Simulation summary

With rev-vdW-DF2, we obtain for the band of the symmetric Si-N stretch of N bonded to two C and Si (mixed with the Si-C stretch of CH3 bonded to Si; symmetric N-C stretch of CH3 bonded to N; one mode per cell) at the reacting site after the step O-H* + SiMe2(NMe2)2 → O-SiMe(NMe2)2* + CH4 on OH-terminated α-cristobalite SiO2(101) with 4.9 single Si-OH groups per nm² (cell covering 1.6 square nanometres) (remark: not checked against measurements; the product may have lower forms; less sure, as it couples to atoms that were held) a surface-normal component of the infrared intensity per cell of 0.0 km/mol.
Calculations on the band of the antisymmetric Si-N stretch of NH2 bonded to two Si (one mode per cell) at the reacting site before the step N-MoF5* + NH3 → N-MoF4(NH2)* + HF (earlier: MoF6 binds at N-H and loses F as HF; one surface proton had also moved) on (0001) face of beta-Si3N4 carrying 6.0 NH2 sites and 6.0 NH sites per nm² (cell covering 1.5 square nanometres) with r²SCAN+rVV10 (remark: not checked against measurements; less sure, as it couples to atoms that were held) yield a surface-normal component of the infrared intensity per cell of 4.0 km/mol.
Calculations on the band of the rock of CH3 bonded to Ga (mixed with the rock of CH3 bonded to Ir; the highest in wavenumber of 3 such; one mode per cell) at the reacting site after the step GaMe3 → GaMe2* + Me* on bare Ir(111) (1.0 nm² cell) with r²SCAN+rVV10 (remark: not checked against measurements; the product may have lower forms) yield a surface-normal component of the infrared intensity per cell of 19 km/mol.
Calculations on the band of the Al-O stretch of OH bonded to Al and Hf (one mode per cell) at the reacting site after the step O-H* + HfCl4 → O-HfCl3* + HCl on (10-10) face of AlN whose topmost Al atoms each carry one OH and whose topmost N atoms each carry one H (cell covering 0.9 square nanometres) with PBEsol (remark: not checked against measurements; the product may have lower forms; rough, from few k-points) yield an absolute IR intensity A per cell (E ∥ surface, both directions summed) of 2.7 km/mol.
With PBEsol, we obtain for the band of the Mo-Cl stretch of Cl bonded to Mo (mixed with the wag of NH2 bonded to Si; motion of the slab's own bonds; 2 modes per cell) at the reacting site after the step N-H* + MoO2Cl2 → N-MoO2Cl* + HCl on (NH2 + H)/Si(100)-(2×1) with one pair on every dimer and all pairs oriented alike along the row (cell covering 1.2 square nanometres) (remark: not checked against measurements; the product may have lower forms; rough, from few k-points) an absolute IR intensity A per cell (E ∥ surface, both directions summed) of 670 km/mol.
With rev-vdW-DF2, we obtain for the band of the symmetric Ru-Al stretch of Al bonded to C, O and three Ru (mixed with the skeletal bend at Al bonded to C, O and three Ru; motion of the slab's own bonds; one mode per cell) at the reacting site after the step AlMe2(OiPr) → AlMe(OiPr)* + Me* on Ru(0001) with no preadsorbed species (cell covering 1.0 square nanometres) (remark: not checked against measurements; the product may have lower forms) a surface-normal component of the infrared intensity per cell of 5.3 km/mol.
With r²SCAN+rVV10, we obtain for the band of the symmetric Mo-N stretch of NH2 bonded to two Mo (one mode per cell) at the reacting site before the step NH2* → NH* + H* (earlier: NH2 is adsorbed alone) on Mo(110) with no preadsorbed species (cell covering 1.1 square nanometres) (remark: not checked against measurements) a surface-normal component of the infrared intensity per cell of 0.8 km/mol.
With rev-vdW-DF2, we obtain for the band of the O-H stretch of hydrogen-bonded OH bonded to two Hf (2 modes per cell) at the reacting site before the step O-H* + Si(nPr)Cl3 → O-Si(nPr)Cl2* + HCl on hydroxylated (-111)-oriented monoclinic HfO2 surface with 2.3 × 10¹⁴ terminal and 2.3 × 10¹⁴ bridging OH per cm² (cell covering 1.3 square nanometres) (remark: not checked against measurements) a surface-normal component of the infrared intensity per cell of 74 km/mol.
With PBEsol, we obtain for the band of the O-H stretch of weakly hydrogen-bonded OH bonded to three La (the higher in wavenumber of 2 such; 2 modes per cell) at the reacting site before the step O-H* + MoO2Cl2 → O-MoO2Cl* + HCl on hydroxylated hexagonal La2O3(0001), with 10.0 OH per nm² (1.2 nm² cell) (remark: not checked against measurements; one of several forms of this termination; rough, from few k-points) an absolute IR intensity A per cell (E ∥ surface, both directions summed) of 460 km/mol.
With PBEsol, we obtain for the band of the twist of CH2 bonded to C and Si (mixed with the rock of CH3 bonded to C; one mode per cell) at the reacting site after the step O-H* + Si(nPr)Cl3 → O-Si(nPr)Cl2* + HCl on hydroxyl-terminated α-Al2O3(0001) (15.3 μ-OH/nm²) (cell covering 1.4 square nanometres) (remark: not checked against measurements; the product may have lower forms; rough, from few k-points) an absolute IR intensity A per cell (E ∥ surface, both directions summed) of 5.6 km/mol.